Simulation summary

G0W0@ωB97X-D3(BJ)//ωB97X-D3(BJ) gives gaseous B(tBu)Cl2 (name: (tert-butyl)dichloroborane) a BE of occupied level 1 (levels counted from the highest, degeneracies grouped) of 10.9 eV, a BE of occupied level 2 (levels counted from the highest, degeneracies grouped) of 11.5 eV, a BE of occupied level 3 (levels counted from the highest, degeneracies grouped) of 12.0 eV, a BE of occupied level 4 (levels counted from the highest, degeneracies grouped) of 12.1 eV, a BE of occupied level 5 (levels counted from the highest, degeneracies grouped) of 13.0 eV and a BE of occupied level 6 (levels counted from the highest, degeneracies grouped) of 13.4 eV. G0W0@ωB97X-D3(BJ)//ωB97X-D3(BJ) predicts that gaseous AuMe(PH3) (name: methyl(phosphine)gold) (remark: not checked against measurements) has a BE of occupied level 1 (levels counted from the highest, degeneracies grouped) of 8.7 eV, a BE of occupied level 2 (levels counted from the highest, degeneracies grouped) of 10.2 eV, a BE of occupied level 3 (levels counted from the highest, degeneracies grouped) of 10.5 eV, a BE of occupied level 4 (levels counted from the highest, degeneracies grouped) of 10.5 eV, a BE of occupied level 5 (levels counted from the highest, degeneracies grouped) of 13.1 eV and a BE of occupied level 6 (levels counted from the highest, degeneracies grouped) of 14.1 eV.